Calculated properties

r2SCAN+D3(BJ) gives the (001) Al1 Ti2 surface (Pnma) (d_slab = 12.6 Å) a γ_surf of 2.4 J m-2.
r2SCAN predicts that a neutral vacant Be site (Va_Be) in Be1 Cd3 S2 Te2 (R3m) (32-site supercell) (remark: doubtful: the moment doesn't fit the electron count, so bands are partly filled on this k-mesh) has a M_tot per cell of 1.556 Bohr magnetons and a highest spin magnetic moment among all atomic sites of 0.257 Bohr magnetons.
LDA predicts that a neutral vacant P site (Va_P) (site 2 of 4) in Ga3 In2 P4 Sb1 (P1) (30-site supercell) has a calculated energy gap between occupied and unoccupied states of 0.000 eV.
PBEsol gives Al3 Ru1 Ta2 (P63/mmc) a V/N of 15 Å³/atom.
r2SCAN+SOC predicts that Hf at the Nb position (Hf_Nb) (site 2 of 2) in Nb1 Rh1 (Pmma) (substituted fraction x = 1/12) (remark: doubtful: it includes the strain energy of another functional's geometry) has a substitution energy of -0.5 eV.
PET-OMAD-S (machine-learned potential) predicts that Ga5 Rh2 (C2/c) has an incompressibility of 114 GPa.
HSE12s predicts that neutral C at an interstitial site (C_i) in K2 Nb1 O6 Ru1 (Fm-3m) (30-site supercell) has an electronic density of states near the Fermi level (within about 0.4 eV) of 0.237 states/eV per atom.
MACE-MPA-0+D3(BJ) (machine-learned potential) predicts that a neutral Se-on-Cl antisite (Se_Cl) in Cl1 Sb1 Se1 (P21/m) (24 atoms per supercell, pure elements as reference) has a formation enthalpy of 1.2 eV.
mTASK gives CrTeSe4 (P2/m) a magnetic moment of 0.4 μB/atom.
r2SCAN predicts that a (001) surface slab of Mg1 Zr1 (~10 Å thick ({100} of the parent cubic lattice), outermost Mg replaced by Cd) has an electronic density of states near the Fermi level (within about 0.2 eV) of 1.134 states/eV per atom.
r2SCAN gives Sr at the Ba position (Sr_Ba) in Ag2 Ba1 In2 Mg1 (C2/m) (substituted fraction x = 1/4) an electronic density of states near the Fermi level (within about 0.4 eV) of 0.456 states/eV per atom.
r2SCAN gives Ge substituting for V in Zn3V2O8 (Cmce) (1 in 4) a M_tot per cell of 0.946 Bohr magnetons and a highest spin magnetic moment among all atomic sites of 0.131 Bohr magnetons.
r2SCAN+D3(BJ) gives Ca3 In1 O1 (Pm-3m) an electronic density of states near the Fermi level (within about 0.4 eV) of 0.513 states/eV per atom.
r2SCAN gives the (101) Ga1 Ni1 Zr4 surface (P4/mcc) (d_slab = 6.1 Å) a γ_surf of 1.8 J m-2.
r2SCAN+rVV10 gives a free-standing 2D crystal of Fe1 Ni1 Te1 (P-3m1) (1 ML) (remark: doubtful) an E_form of -0.1 eV per atom.
PBEsol predicts that Mo at the Hf position (Mo_Hf) in Cu1 Ga1 Hf1 Pd1 (F-43m) (substituted fraction x = 1/8) has an electronic density of states near the Fermi level (within about 0.4 eV) of 0.333 states/eV per atom.
HSE06 gives a sheet of Ni2SeS3 an electron affinity (EA) of 5.0 eV.
PBEsol gives a neutral Ni vacancy (site 2 of 2) in RuNi3Si8 (Fmmm) (24-atom cell) an electronic density of states near the Fermi level (within about 0.4 eV) of 0.271 states/eV per atom.
r2SCAN predicts that a (100) film of NiAu2In (about 8 Å thick ({110} on the underlying tetragonal axes), with Ag for the outermost In) has a calculated VBM–CBM gap of 0.0 eV.
rVV10 predicts that a free-standing 2D crystal of Cl1 Sc1 Se1 (Pmmn) (2-layer slab) has an energy of cleavage of 0.3 J m-2.
HSE06 gives a neutral Hf-on-Pt antisite (Hf_Pt) in Hf1 Ni1 Pt1 Zn1 (I-4m2) (32 atoms per supercell, pure elements as reference) (remark: doubtful: it includes the strain energy of another functional's geometry) a formation enthalpy of 4.1 eV.
r2SCAN+rVV10 gives In4 Mg1 Ni2 (R-3m) a V/N of 20 Å³/atom.
r2SCAN predicts that the (110) surface of CaLaCuGa (F-43m) (12.8 Å film) has a calculated VBM–CBM gap of 0.0 eV.
PBEsol gives Mo6 Nb2 Ti1 (P-1) (remark: without LO-TO splitting) a top zone-centre optical mode of 268 cm-1.
r2SCAN predicts that a neutral Ga-on-Cu antisite (site 1 of 2) in ZrCu6Ga6 (C2/m) (26-atom cell, from the pure elements) has a formation enthalpy of 0.6 eV.
HSE06 gives a neutral O vacancy (next to 1 Ge) in Cd4SnGeO8 (C2/m) (28-atom cell) a calculated largest spacing between adjacent energy levels near the Fermi level of 0.645 eV and a calculated energy gap between occupied and unoccupied states of 0.645 eV.
r2SCAN predicts that a neutral vacant Bi site (Va_Bi) (site 4 of 4) in Bi4 Ge1 S7 (Cm) (36-site supercell) has a calculated largest spacing between adjacent energy levels near the Fermi level of 0.447 eV and a calculated energy gap between occupied and unoccupied states of 0.360 eV.
HSE06 gives the (001) Cs1 S2 V1 surface (C2/c) (d_slab = 10.3 Å) a highest spin magnetic moment among all atomic sites of 2.105 Bohr magnetons.
PBEsol predicts that the (100) Co1 Ge2 Ru1 Y1 surface (I-4m2) (d_slab = 6.1 Å) has an average nearest-neighbour interatomic distance of 2.463 Å, a height difference between the highest and lowest nuclei in the film of 4.297 Å and a minimum nearest-neighbour distance of 2.269 Å.
r2SCAN gives a neutral vacant Na site (Va_Na) in Al1 H6 Na1 Rb2 (Fm-3m) (40 atoms per supercell, pure elements as reference) a formation enthalpy of 2.8 eV.
HSE06 predicts that Tl substituting for In (site 1 of 2) in In3GaAl2Sb6 (P2) (1 in 6) has a calculated largest spacing between adjacent energy levels near the Fermi level of 0.685 eV and a calculated energy gap between occupied and unoccupied states of 0.685 eV.
PBEsol predicts that the (11-20) surface of NaYSSe (R3m) (8.0 Å film) has a γ_surf of 0.8 J m-2.